compound, space group, system, measured, theory, remark, enthalpy of formation [eV atom⁻¹]
In2Al2BP5, "Cm, No. 8", -, -, PET-MAD-S 1.6 (machine-learned potential), -, -0.38
W-Mo-Co compound W2MoCo3, "Pmm2, No. 25", -, -, r2SCAN, -, 0.31
FePtO4, Imm2, -, -, r2SCAN, -, -1.00
Ta5CN4, "R-3m, No. 166", -, -, MACE-MPA-0 (machine-learned potential), -, -0.89
hafnium lead carbide Hf2PbC, "P63/mmc, No. 194", -, -, LAK, doubtful: it includes the strain energy of another functional's geometry, -0.60
MgGeO3, "R-3, No. 148", "62% unlike-species pairs, R-3 ordering", MgGeO3 (phase not stated): formation enthalpy -1208.3 kJ/mol (298 K), PBEsol, -, -2.08
cobalt titanium rhodium selenide CoTiRhSe4, "Cm, No. 8", -, -, BEEF-vdW, doubtful: it includes the strain energy of another functional's geometry, -0.60
Hg7Se5Te2, "R3m, No. 160", -, -, r2SCAN, -, -0.21
V-W compound V9W4, "R-3m, No. 166", -, -, PET-OMat-S (machine-learned potential), -, -0.01
PS3F, "Pc, No. 7", -, -, r2SCAN+D3(BJ), -, -0.80
Ta8Si, I4/mmm, -, -, MS-B86bl, -, -0.07
SrGeF6, "R-3m, No. 166", -, -, r2SCAN, -, -3.34
Sr2MgHg3, Cm, -, -, PET-OMat-S (machine-learned potential), -, -0.43
RuNi3Al4, P4/mmm, -, -, AM05, -, -0.67
RbKSc2As2O, "I4mm, No. 107", -, -, HSE06, doubtful: it includes the strain energy of another functional's geometry, -1.65
BaSiF6, R-3, -, BaSiF6 (R-3m): formation enthalpy -705.6 kcal/mol (298 K), optPBE-vdW, -, -3.65